Calculations on an interstitial O atom in ZrC (Fm$\bar{3}$m) (lowest-energy site, O kicks out C and occupies its site, O coordinated by 6 Zr and 1 C, host C displaced off-lattice) with r2SCAN yield a lowest of the three local vibrational mode energies of O (host atoms fixed) of 40 meV, a ħω_2 of O in the frozen host (ω$_1$ ≤ ω$_2$ ≤ ω$_3$) of 43 meV and a highest O vibrational frequency ħω in the rigid-lattice approximation of 43 meV.